Computed values

| Compound | Space group | System | Theory | Remark | Result | experimental value |
|---|---|---|---|---|---|---|
| TiRhAs | F-43m, cubic | (110) slab, 4.1 Å film | DFT-r2SCAN | - | ionization potential 4.23 eV | - |
| PdNi2Sn4 | C2/m, monoclinic | (001) slab, 10.1 Å film | DFT (LDA) | - | work function 4.34 eV | - |
| TiMo5PtAl | Pmm2 | neutral Pt-on-Ti antisite, 32-atom cell | r²SCAN+D3(BJ)-ATM | - | density of states within about 0.4 eV of the Fermi level 0.758 states/eV per atom | - |
| HfZr3Se8 | R-3m | sheet, 2 layers | r²SCAN+D3(BJ) | - | electron affinity 5.22 eV | - |
| CaHgI2 | R-3m, rhombohedral | (11-20) slab, 19.7 Å film | DFT (LDA) | - | electron affinity 2.91 eV | - |
| Ag2AsSe3 | Imm2, orthorhombic | - | r²SCAN+D4 | - | density of states within about 0.2 eV of the Fermi level 0.433 states/eV per atom | - |
| Bi2Te2Se | P21/m, monoclinic | (010) slab, 8.7 Å film | DFT-HSE06 | - | computed band gap 1.14 eV | Bi2Te2Se (R-3m): band gap = 0.3 eV (n-type) |
| Zr4RhCo | I422, tetragonal | neutral interstitial B, 24-atom cell, from the pure elements | DFT-HSE06 | doubtful: it includes the strain energy of another functional's geometry | formation energy -0.39 eV | - |